Relaxed structures from a DFT study of PH3 adsorbed on β-Si3N4(10-10) with 4.5 NH2 and 4.5 NH per nm²

They can include metastable forms and reference structures, such as a clean host or a free molecule. Learned potentials proposed many of the starting structures, and made any amorphous part.

A slab (H33N54PSi36), relaxed in r2SCAN+rVV10 with the first 48 atoms held:
124
Lattice="11.5584 0 0 -1.5723 11.451 0 0 0 26" pbc="T T F"
H 10.957 0.417 5
H 8.768 2.325 5
H 6.58 4.234 5
H 4.391 6.143 5
H 2.203 8.051 5
H 0.014 9.96 5
H 4.838 0.961 6.159
H 2.649 2.869 6.159
H 0.461 4.778 6.159
H 9.831 6.686 6.159
H 7.642 8.595 6.159
H 5.454 10.504 6.159
Si 10.872 0.317 6.477
Si 8.683 2.225 6.477
Si 6.495 4.134 6.477
Si 4.306 6.042 6.477
Si 2.118 7.951 6.477
Si -0.071 9.859 6.477
N 5.232 0.477 6.955
N 9.247 0.663 6.975
N 3.044 2.386 6.955
N 7.058 2.571 6.975
N 0.855 4.294 6.955
N 4.87 4.48 6.975
N 10.225 6.203 6.955
N 2.681 6.388 6.975
N 8.037 8.111 6.955
N 0.493 8.297 6.975
N 5.848 10.02 6.955
N 9.863 10.205 6.975
N 0.355 1.511 7.179
N 9.725 3.42 7.179
N 7.536 5.328 7.179
N 5.348 7.237 7.179
N 3.159 9.145 7.179
N 0.971 11.054 7.179
Si 1.998 1.187 7.629
Si -0.191 3.095 7.629
Si 9.18 5.003 7.629
Si 6.991 6.912 7.629
Si 4.803 8.82 7.629
Si 2.614 10.729 7.629
Si 6.138 1.516 7.997
Si 3.95 3.425 7.997
Si 1.761 5.333 7.997
Si -0.427 7.242 7.997
Si 8.943 9.15 7.997
Si 6.754 11.059 7.997
N 7.249 0.598 8.947
N 5.062 2.507 8.946
N 2.873 4.416 8.945
N 0.684 6.324 8.945
N 10.055 8.233 8.945
N 7.87 10.147 8.942
N 2.124 1.265 9.358
N -0.063 3.175 9.358
N 9.308 5.085 9.358
N 7.118 6.992 9.358
N 4.93 8.903 9.358
N 2.738 10.807 9.358
Si 3.237 0.339 10.31
Si 1.051 2.249 10.309
Si 10.42 4.158 10.309
Si 8.231 6.066 10.308
Si 6.04 7.976 10.308
Si 3.852 9.882 10.31
Si 7.366 0.718 10.674
Si 5.177 2.629 10.674
Si 2.99 4.538 10.672
Si 0.802 6.447 10.671
Si 10.173 8.355 10.671
Si 7.982 10.264 10.669
N 2.433 6.111 11.147
N 0.245 8.021 11.147
N 9.613 9.927 11.146
N 8.999 0.385 11.153
N 6.809 2.292 11.152
N 4.622 4.203 11.15
N 4.137 1.414 11.308
N 1.949 3.324 11.309
N -0.24 5.234 11.31
N 9.132 7.139 11.314
N 6.96 9.035 11.311
N 4.76 10.951 11.302
N 0.155 1.204 11.366
N 9.523 3.114 11.362
N 7.335 5.022 11.362
N 5.144 6.93 11.36
N 2.959 8.84 11.367
N 0.769 10.749 11.369
Si 10.086 1.543 11.843
Si 7.894 3.45 11.841
Si 5.707 5.36 11.845
Si 3.518 7.265 11.847
Si 1.331 9.174 11.85
Si -0.86 11.081 11.843
H 7.455 8.496 12.014
H 4.507 0.965 12.136
H 2.337 2.864 12.124
H 0.155 4.768 12.118
H 9.552 6.656 12.1
H 5.079 10.527 12.165
N 10.04 1.308 13.557
N 7.848 3.201 13.554
N 5.666 5.114 13.556
N 3.47 7.003 13.553
N 1.286 8.918 13.557
N -0.916 10.818 13.552
H 9.151 1.614 13.945
H 6.934 3.433 13.933
H 4.764 5.388 13.939
H 2.546 7.192 13.93
H 9.728 11.028 13.941
H 0.389 9.179 13.955
H 7.105 10.526 14.007
H 10.785 1.777 14.058
H 8.538 3.745 14.061
H 6.383 5.628 14.056
H 4.133 7.582 14.059
H 2.021 9.389 14.072
H -0.223 11.338 14.077
H 7.414 8.511 14.372
P 6.367 9.45 14.565
H 6.764 9.745 15.898

A slab (H33N54PSi36), relaxed in r2SCAN+rVV10 with the first 48 atoms held:
124
Lattice="11.5584 0 0 -1.5723 11.451 0 0 0 26" pbc="T T F"
H 10.957 0.417 5
H 8.768 2.325 5
H 6.58 4.234 5
H 4.391 6.143 5
H 2.203 8.051 5
H 0.014 9.96 5
H 4.838 0.961 6.159
H 2.649 2.869 6.159
H 0.461 4.778 6.159
H 9.831 6.686 6.159
H 7.642 8.595 6.159
H 5.454 10.504 6.159
Si 10.872 0.317 6.477
Si 8.683 2.225 6.477
Si 6.495 4.134 6.477
Si 4.306 6.042 6.477
Si 2.118 7.951 6.477
Si -0.071 9.859 6.477
N 5.232 0.477 6.955
N 9.247 0.663 6.975
N 3.044 2.386 6.955
N 7.058 2.571 6.975
N 0.855 4.294 6.955
N 4.87 4.48 6.975
N 10.225 6.203 6.955
N 2.681 6.388 6.975
N 8.037 8.111 6.955
N 0.493 8.297 6.975
N 5.848 10.02 6.955
N 9.863 10.205 6.975
N 0.355 1.511 7.179
N 9.725 3.42 7.179
N 7.536 5.328 7.179
N 5.348 7.237 7.179
N 3.159 9.145 7.179
N 0.971 11.054 7.179
Si 1.998 1.187 7.629
Si -0.191 3.095 7.629
Si 9.18 5.003 7.629
Si 6.991 6.912 7.629
Si 4.803 8.82 7.629
Si 2.614 10.729 7.629
Si 6.138 1.516 7.997
Si 3.95 3.425 7.997
Si 1.761 5.333 7.997
Si -0.427 7.242 7.997
Si 8.943 9.15 7.997
Si 6.754 11.059 7.997
N 7.25 0.599 8.945
N 5.061 2.507 8.945
N 2.873 4.416 8.945
N 0.688 6.33 8.942
N 10.054 8.232 8.947
N 7.866 10.141 8.946
N 2.127 1.268 9.358
N -0.063 3.175 9.358
N 9.307 5.086 9.358
N 7.116 6.99 9.358
N 4.929 8.899 9.358
N 2.742 10.809 9.358
Si 3.239 0.341 10.308
Si 1.049 2.248 10.308
Si 10.417 4.158 10.308
Si 8.229 6.064 10.31
Si 6.042 7.973 10.31
Si 3.855 9.883 10.309
Si 7.367 0.721 10.673
Si 5.179 2.63 10.672
Si 2.991 4.538 10.671
Si 0.8 6.446 10.668
Si 10.171 8.352 10.674
Si 7.982 10.262 10.673
N 6.809 2.294 11.148
N 4.622 4.204 11.147
N 2.432 6.11 11.146
N 8.999 0.385 11.151
N 0.245 8.018 11.152
N 9.614 9.925 11.152
N 4.137 1.416 11.31
N 1.95 3.322 11.315
N -0.222 5.217 11.311
N 9.138 7.133 11.304
N 6.942 9.048 11.308
N 4.754 10.958 11.309
N 0.154 1.205 11.361
N 9.521 3.112 11.358
N 7.335 5.022 11.366
N 5.146 6.931 11.369
N 2.96 8.838 11.366
N 0.769 10.748 11.361
Si 10.084 1.543 11.845
Si 7.895 3.448 11.847
Si 5.708 5.357 11.849
Si 3.517 7.263 11.843
Si 1.332 9.176 11.843
Si -0.859 11.083 11.841
H 0.277 4.675 12.009
H 4.531 0.951 12.119
H 2.372 2.837 12.099
H 7.314 8.598 12.135
H 5.141 10.498 12.124
H 9.467 6.703 12.159
N 10.044 1.296 13.556
N 7.85 3.188 13.554
N 5.662 5.101 13.556
N 3.46 7 13.552
N 1.285 8.939 13.557
N -0.905 10.834 13.554
H 9.141 1.569 13.938
H 6.929 3.382 13.934
H 2.546 7.211 13.94
H 0.395 9.244 13.944
H 9.74 11.069 13.933
H 4.764 5.359 13.954
H -0.073 6.695 14.009
H 10.758 1.816 14.055
H 8.521 3.76 14.058
H 6.395 5.574 14.072
H 4.153 7.52 14.077
H 2.029 9.409 14.059
H -0.214 11.376 14.061
H 0.329 4.692 14.344
P -0.75 5.584 14.576
H -0.33 5.882 15.9

A slab (H33N54PSi36), relaxed in r2SCAN+rVV10 with the first 48 atoms held:
124
Lattice="11.5584 0 0 -1.5723 11.451 0 0 0 26" pbc="T T F"
H 10.957 0.417 5
H 8.768 2.325 5
H 6.58 4.234 5
H 4.391 6.143 5
H 2.203 8.051 5
H 0.014 9.96 5
H 4.838 0.961 6.159
H 2.649 2.869 6.159
H 0.461 4.778 6.159
H 9.831 6.686 6.159
H 7.642 8.595 6.159
H 5.454 10.504 6.159
Si 10.872 0.317 6.477
Si 8.683 2.225 6.477
Si 6.495 4.134 6.477
Si 4.306 6.042 6.477
Si 2.118 7.951 6.477
Si -0.071 9.859 6.477
N 5.232 0.477 6.955
N 9.247 0.663 6.975
N 3.044 2.386 6.955
N 7.058 2.571 6.975
N 0.855 4.294 6.955
N 4.87 4.48 6.975
N 10.225 6.203 6.955
N 2.681 6.388 6.975
N 8.037 8.111 6.955
N 0.493 8.297 6.975
N 5.848 10.02 6.955
N 9.863 10.205 6.975
N 0.355 1.511 7.179
N 9.725 3.42 7.179
N 7.536 5.328 7.179
N 5.348 7.237 7.179
N 3.159 9.145 7.179
N 0.971 11.054 7.179
Si 1.998 1.187 7.629
Si -0.191 3.095 7.629
Si 9.18 5.003 7.629
Si 6.991 6.912 7.629
Si 4.803 8.82 7.629
Si 2.614 10.729 7.629
Si 6.138 1.516 7.997
Si 3.95 3.425 7.997
Si 1.761 5.333 7.997
Si -0.427 7.242 7.997
Si 8.943 9.15 7.997
Si 6.754 11.059 7.997
N 7.25 0.599 8.945
N 5.061 2.507 8.945
N 2.873 4.416 8.945
N 0.688 6.33 8.942
N 10.054 8.232 8.947
N 7.866 10.141 8.946
N 2.127 1.268 9.358
N -0.063 3.175 9.358
N 9.307 5.086 9.358
N 7.115 6.99 9.358
N 4.929 8.899 9.358
N 2.742 10.809 9.358
Si 3.239 0.341 10.308
Si 1.049 2.249 10.308
Si 10.417 4.159 10.308
Si 8.229 6.064 10.31
Si 6.042 7.973 10.31
Si 3.855 9.883 10.309
Si 7.367 0.722 10.672
Si 5.179 2.631 10.672
Si 2.992 4.538 10.671
Si 0.8 6.447 10.669
Si 10.171 8.352 10.674
Si 7.982 10.263 10.673
N 6.81 2.294 11.147
N 4.622 4.204 11.147
N 2.432 6.11 11.146
N 8.999 0.385 11.151
N 0.245 8.019 11.152
N 9.614 9.926 11.152
N 4.137 1.417 11.31
N 1.951 3.323 11.314
N -0.221 5.218 11.311
N 9.137 7.134 11.302
N 6.942 9.048 11.308
N 4.754 10.958 11.309
N 0.154 1.205 11.362
N 9.521 3.113 11.359
N 7.336 5.023 11.367
N 5.146 6.931 11.369
N 2.96 8.838 11.366
N 0.769 10.748 11.362
Si 10.084 1.543 11.845
Si 7.895 3.448 11.847
Si 5.708 5.357 11.85
Si 3.517 7.263 11.843
Si 1.332 9.177 11.843
Si -0.859 11.084 11.841
H 0.275 4.678 12.013
H 4.531 0.951 12.119
H 2.37 2.839 12.1
H 7.312 8.599 12.136
H 5.141 10.498 12.123
H 9.457 6.71 12.165
N 10.044 1.297 13.556
N 7.847 3.186 13.553
N 5.663 5.101 13.557
N 3.461 7.001 13.552
N 1.286 8.94 13.557
N -0.905 10.835 13.554
H 9.142 1.572 13.939
H 6.923 3.376 13.93
H 2.546 7.211 13.94
H 0.396 9.246 13.945
H 9.739 11.067 13.933
H 4.765 5.362 13.955
H -0.08 6.711 14.003
H 10.76 1.813 14.055
H 8.511 3.764 14.059
H 6.397 5.572 14.072
H 4.154 7.521 14.077
H 2.03 9.41 14.058
H -0.215 11.377 14.061
H 0.238 4.697 14.364
P 10.747 5.631 14.562
H -0.413 5.926 15.894
